DFT results

a Ga vacancy near the interface of Al2SiO5 on GaN(0001), 6.1 Å into the GaN from interface 1, the Ga face, (0001), of GaN against Al2SiO5, at a site bonded to 4 N, Fermi level at the VBM of GaN, against α-Ga / HSE06 (remark: one site in one model; a hybrid's energy for a metal is a doubtful reference; not checked against measurements) / defect formation energy in charge state 0 7.83 eV / defect formation energy in charge state -1 9.14 eV / defect formation energy in charge state -2 10.89 eV / defect formation energy in charge state -3 13.04 eV
atomic H adsorbate on Si-terminated tetragonal WSi2(112) with a preadsorbed CH3 density of 4.8 per nm², simulation cell of 1.24 nm² in the surface plane / r2SCAN+rVV10//rev-vdW-DF2 (remark: the same calculation in rev-vdW-DF2 missed its lab check on clean surfaces) / formation energy with H2(g) as the reference state -0.44 eV / coverage-induced change in adsorption energy from the clean surface (positive if weaker) 0.25 eV
interstitial F in non-crystalline Ga-Zn oxide of metal ratio Ga:Zn = 5:1, at a site where it rests at charge -1 as a fluoride ion, with F bonded to Ga at 2.09 Å, Ga at 2.10 Å, Ga at 2.23 Å, Ga at 2.30 Å, Fermi level at the conduction band minimum, against ½F2 / r²SCAN (remark: a learned potential made the glass; not checked against measurements; one site in one model) / formation energy in charge state -1 -3.53 eV
Ir(100) with adsorbed cyclo-CCHCHCH(O)CHCH / optB88-vdW//rev-vdW-DF2 (remark: the same calculation in rev-vdW-DF2 missed its lab check) / energy of formation from H2O(g), CH4(g) and H2(g) 5.43 eV
single Si vacancy in the near-interface region of HfSiO4 on (001)-oriented Si, 1.8 Å into the Si from interface 1 (upper Si(001) face against HfSiO4), 4 Si-bonded site, EF at VBM(Si), Si reservoir / HISS (remark: one site in one model; the defect moves or rebonds away from this site; includes a wider rearrangement of the stack; not checked against measurements) / defect formation energy in charge state 0 3.21 eV
N substituting for Si near the interface between SiO2 and Si(001), 8.9 Å into the Si from interface 1, at a site bonded to 4 Si, Fermi level at the VBM of Si, against N2 molecules and Si / HSE06 (remark: one site in one model; not checked against measurements) / defect formation energy in charge state +1 1.15 eV / defect formation energy in charge state 0 1.59 eV / defect formation energy in charge state -1 2.51 eV
CHNC(CH3)NC adsorbed on RuAl(110) exposing both Al and Ru atoms / RPBE//rev-vdW-DF2 (remark: the same calculation in rev-vdW-DF2 missed its lab check) / energy of formation from CH4(g), NH3(g) and H2(g) 6.02 eV
vacancy on the C site near the SiO2-on-4H-SiC(1-100) interface, 3.8 Å into the 4H-SiC from interface 2, at a site bonded to 4 Si, Fermi level at the VBM of 4H-SiC, against graphite / r²SCAN (remark: one site in one model; not checked against measurements) / defect formation energy in charge state +2 2.44 eV / defect formation energy in charge state +1 3.42 eV / defect formation energy in charge state 0 4.66 eV / defect formation energy in charge state -1 6.91 eV / defect formation energy in charge state -2 9.22 eV
interstitial Cl in amorphous In-Ga-Zn oxide (In:Ga:Zn = 4:1:1), at a site where it rests at charge -1 as a chloride ion, with Cl bonded to Zn at 2.40 Å, In at 2.55 Å, In at 2.78 Å, In at 2.98 Å, Fermi level at the conduction band minimum, against ½Cl2 / DD-PBE0 (remark: a learned potential made the glass; not checked against measurements; one site in one model; includes a lasting rearrangement of the glass) / formation energy in charge state -1 -0.45 eV
O vacancy near the interface of SiO2 on Si3N4 (model 2), a-SiO2 side, 4.2 Å from interface 1, site with 2 Si nearest neighbors, Fermi level at the valence band maximum of a-Si3N4, O2 molecule reference / r²SCAN (remark: one site in one model; not checked against measurements) / defect formation energy in charge state +2 7.82 eV / defect formation energy in charge state +1 8.33 eV / defect formation energy in charge state 0 5.55 eV
HCO on Rh(111) with 11.9 preadsorbed F atoms per nm², simulation cell of 1.01 nm² in the surface plane / RPBE//rev-vdW-DF2 (remark: the same calculation in rev-vdW-DF2 missed its lab check on clean surfaces; an adsorbed state may be short-lived) / energy of formation from CH4(g), H2O(g) and H2(g) 3.01 eV / coverage-induced change in adsorption energy from the clean surface (positive if weaker) 1.10 eV
AlH(CH3)(ads) on (Al,Ni)-terminated NiAl(110) (Ni precoverage = 22.4 atoms/nm²), simulation cell of 0.94 nm² in the surface plane / optB88-vdW//rev-vdW-DF2 (remark: the same calculation in rev-vdW-DF2 missed its lab check on clean surfaces; an adsorbed state may be short-lived) / E_f relative to Al(s) and CH4(g) -1.36 eV / coverage-induced change in adsorption energy from the clean surface (positive if weaker) -0.82 eV
SiCH3/Si-covered δ-Ni2Si(100) (b < a < c, Ni-terminated, 13.4 Si/nm²), simulation cell of 1.05 nm² in the surface plane / optB88-vdW//rev-vdW-DF2 (remark: the same calculation in rev-vdW-DF2 missed its lab check on clean surfaces) / energy of formation from CH4(g), SiH4(g) and H2(g) -0.23 eV / coverage-induced change in adsorption energy from the clean surface (positive if weaker) 0.40 eV
CH2/NbSi2(10-12) (Si-terminated, Si precoverage 11.7 nm⁻²), simulation cell of 1.53 nm² in the surface plane / optB88-vdW//rev-vdW-DF2 (remark: the same calculation in rev-vdW-DF2 missed its lab check on clean surfaces; the layer has a lower arrangement that the search missed) / formation energy with CH4(g) and H2(g) as reference states 0.08 eV / coverage-induced change in adsorption energy from the clean surface (positive if weaker) -0.38 eV
In_Al near the a-Al2O3/a-InGa3Zn2O8 interface, 1.4 Å into the amorphous Al2O3 from interface 1, at a site bonded to 4 O, Fermi level at the VBM of amorphous InGa3Zn2O8, against tetragonal In and fcc Al / HISS (remark: one site in one model; a hybrid's energy for a metal is a doubtful reference; not checked against measurements) / defect formation energy in charge state 0 3.87 eV
Ga vacancy near the interface of a SiO2 layer on a GaN(1-100) substrate, 3.4 Å into the GaN from interface 2, at a site bonded to 4 N, Fermi level at the VBM of GaN, against α-Ga / HSE06 (remark: one site in one model; the defect moves or rebonds away from this site; a hybrid's energy for a metal is a doubtful reference; not checked against measurements) / defect formation energy in charge state +3 5.12 eV / defect formation energy in charge state +2 6.01 eV